DFT results

Calculations on C18H12 (space group C2/c) (at 1.5 GPa) with DFT-LDA yield a hole effective mass mh* harmonically averaged over directions of 1.705 m₀.
Calculations on rhombohedral BiAlO3 (space group R3c) (-2.4% uniaxial strain along [11-20]) with GGA-PBEsol (remark: doubtful) yield a hole effective mass mh* harmonically averaged over directions of 1.658 m₀.
With PBEsol+D3(BJ), we obtain for rhombohedral CaPO3 (space group #148) a hole effective mass mh* harmonically averaged over directions of 1.039 m₀.
Calculations on BaLi2GeS4 (space group P-42c) with DFT-LDA yield a hole effective mass mh* harmonically averaged over directions of 0.988 m₀.
With r²SCAN, we obtain for ZnAl2SnN4 (space group Pm) a hole effective mass mh* harmonically averaged over directions of 0.609 m₀.
With rVV10, we obtain for Ca2CrO3Br (space group P4/nmm) (remark: not the ground state) a hole effective mass mh* harmonically averaged over directions of 2.794 m₀, a G_Hill of 38.38 GPa, a modulus of elasticity (Hill average) of 94.28 GPa, a C11 of 178.7 GPa, a C12 of 57.73 GPa and a C13 of 27.91 GPa.
With SCAN+rVV10, we obtain for tetragonal Sc4SnSb2Se (space group #121) (remark: doubtful) a hole effective mass mh* harmonically averaged over directions of 1.133 m₀.
With AM05, we obtain for trigonal Ca2TeF2 (space group #164) (remark: doubtful) a hole effective mass mh* harmonically averaged over directions of 0.605 m₀.
With r²SCAN+D3(BJ), we obtain for C6H7FO3 (space group P1) (at 2 GPa) a hole effective mass mh* harmonically averaged over directions of 5.552 m₀.
With r²SCAN, we obtain for tetragonal ordered Mg0.25Hg0.75Te (space group #115) (remark: doubtful: the gap is so narrow that the bands may be inverted) a hole effective mass mh* harmonically averaged over directions of 0.067 m₀.
Calculations on SiGe (space group P-6m2) (+1.5% biaxial strain in the (10-10) plane, other dimensions held) with GLLB-SC yield a hole effective mass mh* harmonically averaged over directions of 0.183 m₀.
With MS1, we obtain for rhombohedral SrMgSn2O6 (strontium magnesium tin oxide) (space group #146) a hole effective mass mh* harmonically averaged over directions of 3.236 m₀.